crystal	case	theory	remark	IE shift vs. bare film (from bulk Ev, avg. of both faces) [eV]
unsupported 6-cation-layer ZrO₂ (001) slab cleaved from the antipolar Pbca phase	planes indexed using lattice constants 10.1, 5.3, 5.1 Å, after adsorption of 5 H₂O on each face of the 53 Å² cell	one-shot HSE06 on r2SCAN+rVV10 orbitals and geometries	not checked against measurements; some molecules are loosely bound and turn easily; sensitive to the arrangement of H	-1.13
slab model of the monoclinic HfO₂ (-111) surface (P21/c, free-standing, 5 cation layers)	4 H₂O adsorbed on each surface per 44 Å² cell	one-shot HSE06 on r2SCAN+rVV10 orbitals and geometries	not checked against measurements; some molecules are loosely bound and turn easily; sensitive to the arrangement of H	-1.84
freestanding (111)-oriented Hf₀.₅Zr₀.₅O₂ thin film 3 cation layers thick, cut from the ferroelectric orthorhombic Pca2_1 phase	polar c axis, layer-by-layer Hf/Zr ordering, 4 adsorbed H₂O per face per 45 Å² surface unit cell	one-shot HSE06 on r2SCAN+rVV10 orbitals and geometries	not checked against measurements; some molecules are loosely bound and turn easily; sensitive to the arrangement of H	-0.66